First-principles data

| Compound | Symmetry | System | Theory | Remark | Result |
|---|---|---|---|---|---|
| one W atom on a substrate-free 1T-PtSe2 single layer with an isolated Se vacancy in the upper atomic plane of Se | - | - | RPBE on r²SCAN+rVV10 geometries | the same calculation in r2SCAN+rVV10 missed its lab check; a lower state that displaces an atom of the sheet isn't counted | E_b at the lowest-energy site, relative to the free atom (positive = bound) 4.98 eV |
| Cu (copper) | Fm-3m, #225 | substitutional Al-Mn pair (both on Cu sites), 108-site supercell, 2.65 Å apart, on lattice sites 2.53 Å apart, sharing 4 host neighbours | PBEsol on rescaled r²SCAN geometries | the same calculation in r2SCAN missed its lab check on indium's pairs in Cu and Ag | binding energy (positive for attraction) -0.047 eV |
| one In atom on unsupported monolayer 1H-MoS2 with a 21.8° tilt boundary of pentagon-heptagon pairs, S-S bonded | - | - | RPBE on r²SCAN+rVV10 geometries | the same calculation in r2SCAN+rVV10 missed its lab check | E_b at the lowest-energy site, relative to the free atom (positive = bound) 1.76 eV; energy at the penetration transition state, referenced to the free atom 0.68 eV; relative energy of the deepest site (zero: adatom on pristine sheet) -1.09 eV; transition-state energy for passing through the sheet, relative to an adatom on the pristine sheet 1.35 eV |
| Sn adatom on free-standing single-layer 1T-PtSe2 with a V_Pt monovacancy | - | - | RPBE on r²SCAN+rVV10 geometries | the same calculation in r2SCAN+rVV10 missed its lab check; the atom pulls one of the sheet's from its place; a much deeper state that heals the lattice may be missing; a lower state that displaces an atom of the sheet isn't counted | E_b at the lowest-energy site, relative to the free atom (positive = bound) 2.81 eV; relative energy of the deepest site (zero: adatom on pristine sheet) -1.74 eV |
| one V atom on a free-standing h-BN monolayer with a four-atom vacancy (one N atom plus its three nearest neighbors removed) | - | - | RPBE on r²SCAN+rVV10 geometries | the same calculation in r2SCAN+rVV10 missed its lab check | E_b at the lowest-energy site, relative to the free atom (positive = bound) 8.40 eV; relative energy of the deepest site (zero: adatom on pristine sheet) -8.12 eV |
| isolated Sb atom on substrate-free 1H-MoTe2 single layer with a through-thickness Te divacancy, one Te atom missing from each face at the same lateral site | - | - | RPBE on r²SCAN+rVV10 geometries | the same calculation in r2SCAN+rVV10 missed its lab check | E_b at the lowest-energy site, relative to the free atom (positive = bound) 2.35 eV; energy at the penetration transition state, referenced to the free atom -1.92 eV; relative energy of the deepest site (zero: adatom on pristine sheet) -2.37 eV; transition-state energy for passing through the sheet, relative to an adatom on the pristine sheet -1.94 eV |
| one Cr atom on free-standing pristine monolayer h-BN, at 4% biaxial tension | - | - | r²SCAN+rVV10 | this method missed its lab check | E_b at the lowest-energy site, relative to the free atom (positive = bound) 0.31 eV; energy at the penetration transition state, referenced to the free atom 4.33 eV; ΔE at the most stable site vs. bulk Cr 3.44 eV; ΔE_TS for passing through the sheet (ref. bulk Cr) 8.08 eV |
| Al | Fm-3m | Ru-O pair (Ru on Al's site and interstitial O), 108-site supercell, 3.37 Å apart, sharing 2 host neighbours, O beside 4 Al | RPBE on rescaled r²SCAN geometries | not checked against measurements; takes r2SCAN's k-mesh correction, which is too large for this functional; may not be converged with the k-mesh | binding energy (positive for attraction) 0.069 eV |
| one In atom on free-standing pristine monolayer 1H-MoSe2 | - | - | RPBE on r²SCAN+rVV10 geometries | the same calculation in r2SCAN+rVV10 missed its lab check | E_b at the lowest-energy site, relative to the free atom (positive = bound) 0.48 eV; energy at the penetration transition state, referenced to the free atom 4.76 eV |
| single Sn atom on free-standing ML 1H-MoS2 with a pair of nearest-neighbour vacant S columns | - | - | HSE06+rVV10 on r²SCAN+rVV10 geometries | the same calculation in r2SCAN+rVV10 missed its lab check; a lower state that displaces an atom of the sheet isn't counted | E_b at the lowest-energy site, relative to the free atom (positive = bound) 3.99 eV; relative energy of the deepest site (zero: adatom on pristine sheet) -2.84 eV |
| Y single atom on freestanding graphene with a V_6 hole (one C6 ring removed) edged by 6 substitutional N atoms | - | - | RPBE on r²SCAN+rVV10 geometries | the same calculation in r2SCAN+rVV10 missed its lab check | E_b at the lowest-energy site, relative to the free atom (positive = bound) 7.89 eV; relative energy of the deepest site (zero: adatom on pristine sheet) -6.94 eV |
| lone Cs atom on a substrate-free pristine 1T-TiS2 single layer | - | - | rev-vdW-DF2 on r²SCAN+rVV10 geometries | the same calculation in r2SCAN+rVV10 missed its lab check | E_b at the lowest-energy site, relative to the free atom (positive = bound) 3.40 eV; energy at the penetration transition state, referenced to the free atom 4.12 eV |
| individual Co atom on a free-standing 1H-WSe2 membrane with a defect cut from its upper face by removing one W and three Se atoms bonded to it | - | - | HSE06+rVV10 on r²SCAN+rVV10 geometries | the same calculation in r2SCAN+rVV10 missed its lab check | E_b at the lowest-energy site, relative to the free atom (positive = bound) 4.00 eV; energy at the penetration transition state, referenced to the free atom -3.94 eV; relative energy of the deepest site (zero: adatom on pristine sheet) -3.21 eV; transition-state energy for passing through the sheet, relative to an adatom on the pristine sheet -3.14 eV |
| single Cr atom on freestanding pristine graphene | - | - | HSE06+rVV10 on r²SCAN+rVV10 geometries | the same calculation in r2SCAN+rVV10 missed its lab check | E_b at the lowest-energy site, relative to the free atom (positive = bound) 0.25 eV; energy at the penetration transition state, referenced to the free atom 8.50 eV |
| one Au atom on free-standing monolayer 1T-HfS2 with two S vacancies, one in each face and as close as they can be | - | - | rev-vdW-DF2 on r²SCAN+rVV10 geometries | the same calculation in r2SCAN+rVV10 missed its lab check | E_b at the lowest-energy site, relative to the free atom (positive = bound) 4.34 eV; energy at the penetration transition state, referenced to the free atom -2.92 eV; relative energy of the deepest site (zero: adatom on pristine sheet) -3.16 eV; transition-state energy for passing through the sheet, relative to an adatom on the pristine sheet -1.74 eV |
| single In atom on free-standing monolayer 1H-WSe2 with a single W vacancy | - | - | rev-vdW-DF2 on r²SCAN+rVV10 geometries | the same calculation in r2SCAN+rVV10 missed its lab check | E_b at the lowest-energy site, relative to the free atom (positive = bound) 3.49 eV; energy at the penetration transition state, referenced to the free atom -2.14 eV; relative energy of the deepest site (zero: adatom on pristine sheet) -2.78 eV; transition-state energy for passing through the sheet, relative to an adatom on the pristine sheet -1.43 eV |